First-principles data

r²SCAN gives YCu2GeSi (space group I4mm) an electronic DOS at the Fermi energy of 0.23 per eV per atom.
r²SCAN predicts that tetragonal RhPtIn₂ (space group P4/mmm) has an electronic DOS at the Fermi energy of 0.34 per eV per atom.
r²SCAN predicts that Y4InC2S (space group P-6m2) has an electronic DOS at the Fermi energy of 0.36 per eV per atom.
r²SCAN predicts that tetragonal Y₂Rh₃IrGe₄ (space group P4̄m2) has an electronic DOS at the Fermi energy of 0.45 per eV per atom.
r²SCAN gives rhombohedral GdYO₂ (space group R3̄m) an electronic DOS at the Fermi energy of 0.21 per eV per atom.
r²SCAN predicts that Mg4PtBi (space group C2/c) has an electronic DOS at the Fermi energy of 0.33 per eV per atom.
r²SCAN gives monoclinic Y₂Co₂Cu (space group C2/c) an electronic DOS at the Fermi energy of 0.52 per eV per atom.
r²SCAN predicts that tetragonal Ca₂YPt₂ (space group P4/mbm) has an electronic DOS at the Fermi energy of 0.71 per eV per atom.
r²SCAN gives orthorhombic YAl₈ (space group Pnma) an electronic DOS at the Fermi energy of 0.37 per eV per atom.
r²SCAN gives cubic TiPdAgIn (space group F4̄3m) an electronic DOS at the Fermi energy of 0.51 per eV per atom.
r²SCAN predicts that hexagonal ThRh₂Ga (space group P6₃/mmc) has an electronic DOS at the Fermi energy of 0.53 per eV per atom.
r²SCAN predicts that tetragonal NbPd₉Bi₂ (space group P4/mmm) has an electronic DOS at the Fermi energy of 0.56 per eV per atom.